r2SCAN+D3(BJ) predicts that NbS2Se6W3 in No. 156 (biaxially strained by +3.6% in the (0001) plane, cell otherwise fixed) has a mean NN distance of 2.535 angstrom, a shortest center-to-vertex distance in the Se coordination polyhedron of 2.557 angstrom and a longest center-to-vertex distance in the Se coordination polyhedron of 2.591 angstrom.

r2SCAN+rVV10 gives PbSe in Cmcm (on the lattice of PbS) a mean NN distance of 2.808 angstrom and a mean Se-site bond distance (CN = 5) of 2.940 angstrom.

DFT-PBE gives FeNaO2 in No. 12 (biaxially strained by +1% in the (100) plane, cell otherwise fixed) a mean NN distance of 2.143 angstrom, a shortest center-to-vertex distance in the Na coordination polyhedron of 2.405 angstrom and a longest center-to-vertex distance in the Na coordination polyhedron of 2.430 angstrom.

DFT-PBEsol gives ScLuF6 in P2/m (remark: doubtful) a mean NN distance of 2.134 angstrom and an a-axis lattice constant of 4.164 angstrom.

DFT-PBEsol gives Ge2HfSi2Ta in No. 5 (cell parameters taken from TiTaGe2Si2) a mean NN distance of 2.570 angstrom and a mean Hf-site bond distance (CN = 14) of 2.881 angstrom.

DFT-PBE predicts that tetragonal BaO3Ti in No. 99 (uniaxial ε_[001] = -3%, ε⊥ = 0) has a mean NN distance of 2.098 angstrom, a shortest center-to-vertex distance in the O coordination polyhedron of 1.838 angstrom and a longest center-to-vertex distance in the O coordination polyhedron of 2.004 angstrom.

rev-vdW-DF2 gives a sheet of GeSb2S4 (+2.4% uniaxial strain in its plane, at right angles to a shortest lattice vector, other dimensions held) a mean NN distance of 2.657 angstrom, a height difference Δz between the highest and lowest atoms of 9.924 angstrom, a shortest center-to-vertex distance in the S coordination polyhedron of 2.510 angstrom and a longest center-to-vertex distance in the S coordination polyhedron of 2.900 angstrom.

DFT-PBEsol predicts that AlLuN2 in No. 123 (cell parameters taken from GaAlN2) has a mean NN distance of 2.070 angstrom and a mean Lu-site bond distance (CN = 6) of 2.070 angstrom.

PBE+D3(BJ) gives Mo4S5Se3 in No. 156 (biaxially strained by +2% in the (0001) plane, cell otherwise fixed) a mean NN distance of 2.458 angstrom, a shortest center-to-vertex distance in the Mo coordination polyhedron of 2.417 angstrom and a longest center-to-vertex distance in the Mo coordination polyhedron of 2.532 angstrom.

DFT-PBEsol predicts that CdCu2MgO4 in No. 6 (remark: doubtful: the cell may not be fully relaxed) has a mean NN distance of 1.970 angstrom, a shortest center-to-vertex distance in the Mg coordination polyhedron of 1.976 angstrom and a longest center-to-vertex distance in the Mg coordination polyhedron of 1.995 angstrom.

DFT-PBE predicts that MgS4Zn3 in No. 215 (biaxially strained by -1.5% in the (111) plane, cell otherwise fixed) has a mean NN distance of 2.351 angstrom, a shortest center-to-vertex distance in the Zn coordination polyhedron of 2.341 angstrom and a longest center-to-vertex distance in the Zn coordination polyhedron of 2.349 angstrom.

PBE+D3(BJ) gives Bi3Se4 in No. 166 (uniaxial ε_[1-100] = +1.6%, ε⊥ = 0) a mean NN distance of 2.914 angstrom, a shortest center-to-vertex distance in the Se coordination polyhedron of 2.866 angstrom and a longest center-to-vertex distance in the Se coordination polyhedron of 3.163 angstrom.